Task: estimate the r²SCAN result for O_i in orthorhombic Mo2C [Pbcn, no. 60] (under 1 bar of O2, if no compound forms) (remark: not checked against measurements; the lowest interstitial has a host atom off its site, which may take a high barrier to reach; in the undisturbed crystal it would dissolve less, bind to vacancies more strongly and perhaps move faster).
Answer: log10 of the oxygen solubility (atoms per host atom) at 800 °C -2.9